Calculated properties

With DD-r²SCAN, we obtain for As on Ge's site next to a vacancy of Ge in diamond-cubic Ge (Fd-3m) (net spin 1 μB at charge 0 and 0 μB at charge -1) (remark: the spin is unsure; depends on the cell's size) a (-1/0) thermodynamic transition level above the valence band edge of 0.16 eV and a (-1/0) thermodynamic transition level below the conduction band edge of 0.54 eV.

With r²SCAN+rVV10, we obtain for the reaction O(surface) + H2S(g) → S(surface) + H2O(g) on initially bare MgO(100), after replacing 2.8 O per nm² by S (1.41 nm² cell) (remark: not checked against measurements) an average ΔE of reaction over the coverage range from zero to the present coverage of 0.33 eV and a mean energy of reaction for raising the coverage from 0.7 per nm² to this value of 0.39 eV.

Calculations on oxygen vacancy near the a-La₂O₃/a-SiO₂ interface (interface 1, depth 4.4 Å into a-SiO₂, first shell of 2 Si, Fermi energy at the a-La₂O₃ VBM, molecular O₂ as reference) with HISS (remark: one site in one model; not checked against measurements) yield a formation energy (q = 0) of 5.89 eV.

Calculations on an O atom (bonded to 1 Ga and 3 Zn; 3.52 Å from the defect) at interstitial H (charge -1; as H on metal; nearest metals Zn at 1.7 Å, Ga at 1.7 Å, Zn at 2.5 Å, Zn at 2.9 Å and Zn at 3.1 Å) in amorphous mixed oxide of indium, gallium and zinc in the atomic proportions 1:3:6 with DFT (r2SCAN) (remark: not checked against measurements; a learned potential made the glass; usually not the lowest form at this charge; without the cell's charged background, about 0.2 eV higher per unit of positive charge; with the core hole its sign may differ) yield an initial-state oxygen 1s core-electron binding energy minus its mean value in the film without defects of 0.02 eV and a defect-induced initial-state shift in the O 1s binding energy of the same atom of -0.01 eV.

Calculations on the antipolar o-phase (Pbca) of ZrO₂ in which C replaces 3.12% of the host anions and charge-balancing vacancies take up 3.12% of the O sublattice (Zr₃₂C₂O₆₀ supercell, cell shape and volume relaxed to zero stress) with r²SCAN+rVV10 (remark: not checked against measurements) yield a shortest axis of the pseudocubic unit cell of 5.065 angstrom, an intermediate axis length of the pseudocubic unit cell of 5.110 angstrom and a largest pseudocubic lattice parameter of 5.237 angstrom.

Calculations on the reaction Y-O + HBr → Y-Br + H-O of one molecule with one Y-O bond in Y₂O₃ (amorphous) (one representative 2.2 Å bond, the attacked yttrium having 6 O neighbours and the leaving O having 4 Y neighbours at 104°, 106° and 134° from the bond, in the reacted configuration) with r²SCAN+rVV10 (remark: a learned potential made the glass; other bonds change too; the molecule falls apart with no barrier; the attacked bond doesn't fully break) yield an Y···O separation of the attacked centre and the leaving atom of 2.29 angstrom, an Y(attacked)–Br(molecule) distance of 3.25 angstrom, an interatomic distance between the reacting molecule's Br and the migrating H of 2.30 angstrom and an O(leaving)–H(transferred) distance of 0.98 angstrom.

With DFT (r2SCAN), we obtain for a calcium–gallium defect pair (Ca_Ga–Gaᵢ) in wurtzite GaN (P6₃mc) (ground-state structure at each charge state q) (remark: not checked against measurements) a lowest principal value of the elastic dipole tensor for q = +2, EF = E_VBM (positive = expansive) of 24.7 eV, a middle principal elastic dipole moment at charge +2, Fermi level at VBM (sign convention: positive expands the crystal) of 27.0 eV and a P1 in the +2 charge state for EF = Ev (elastic dipole principal values ordered P1 ≥ P2 ≥ P3, positive for dilatation of the crystal) of 28.8 eV.

Calculations on GaSb (F-43m) (under a constant hydrostatic tension of 2 GPa, in shear on (111) along [11-2], other stresses relaxed, stress and strain counted from the hydrostatic state) with RPBE yield a τ_true at shear strain γ = 42% of 3.48 GPa.

With HSE06 on r²SCAN geometries, we obtain for a Zn atom (neighbours O at 1.94, 1.97, 2.05 and 2.49 Å; H at 1.73 Å; nearest metal Ga at 2.87 Å; 1.73 Å from the defect) at an O vacancy holding two H (charge 0; as two H on metals; the missing O was bonded to 2 In and 1 Ga; nearest metals In at 1.8 Å, Ga at 2.0 Å, In at 2.9 Å, Zn at 3.1 Å and In at 3.3 Å) in amorphous mixed oxide of indium, gallium and zinc in the atomic proportions 3:1:1 (remark: such values missed their lab check; a learned potential made the glass; includes a lasting rearrangement of the glass) a QCC C_Q for Zn-67 of 11.4 MHz and an EFG tensor asymmetry of 0.35.

Calculations on the reaction Ir(MeCp)(cod)* + O* → Ir(cyclo[CCH2CH2CHCHCH2CH2CH])(MeCp)* + OH* on Ir(211) precovered with 7.7 O per nm² (1.82 nm² cell, cod: 1,5-cyclooctadiene) with RPBE//rev-vdW-DF2 (remark: an adsorbed state may be short-lived) yield an energy barrier measured from the isolated adsorbed reactants of 1.53 eV.

Calculations on an O atom (neighbours Zn at 1.99 Å (which has 4 O), In at 2.11 Å (6 O), In at 2.12 Å (5 O); 3.23 Å from the defect) at an O vacancy (charge 0; the missing O was bonded to 3 In and 1 Zn; nearest metals In at 2.0 Å, In at 2.2 Å, In at 2.5 Å, Zn at 3.3 Å and In at 3.5 Å) in amorphous In-Zn oxide (In:Zn = 5:1) with LAK on r²SCAN geometries (remark: such values missed their lab check; a learned potential made the glass; it may ionize in a larger cell) yield a C_Q (e²qQ/h) of ¹⁷O of 4.30 MHz and an EFG tensor asymmetry of 0.56.

With rev-vdW-DF2//r²SCAN+rVV10, we obtain for the ligand transfer F* + Al(C2H5)3 → C2H5* + AlF(C2H5)2, which hands C2H5 to a top Sc atom (originally bonded to 5 F) on ScF3(100) at its fivefold site (1.62 nm² cell) (remark: not checked against measurements) an initial-state adsorption energy E_ads (negative values indicate binding) of -1.73 eV, an E(adsorbed products) − E(separated reactants) of -0.69 eV and a ΔEr between separated reactants and separated products, surface in its lowest-lying structure found of 0.77 eV.